Task: estimate the r²SCAN result for As replacing O at a mixed edge–screw threading dislocation with an a+c Burgers vector in ZnO (No. 186) (Burgers vector 1/3⟨11-23⟩, line along [0001], glide plane (1-100), lowest core structure found, one defect per 10.4 Å of line).
Answer: nearest-neighbor distance of As at the dislocation core, charge state +2 1.80 Å, Löwdin charge on As at the dislocation core in charge state +2 -0.21 e, Hirshfeld μ(As), core site, charge state +2 0.42 Bohr magnetons, distance r from the core center, most stable site, charge state +2 4.6 Å and excess Voronoi volume, in the undecorated dislocation core, of the lowest-energy site for defect charge +2 7.8 %